Computed values

wurtzite aluminum nitride (P63mc), Ga-for-Al substitution adjacent to a Ge-for-Al substitution, charge 0, spin 1/2, about Cs symmetry, nucleus: Al with 4 N at 1.89 to 1.91 Å, 2.93 Å from the atom with the most spin, mean of 2 alike
functional: DD-PBE0 on HSE06 geometries
remark: this charge is never the stable one; the isotropic part lacks core polarization
a_iso(²⁷Al): -10.2 MHz
²⁷Al dipolar hyperfine coupling b (A∥ = a_iso + 2b): 1.65 MHz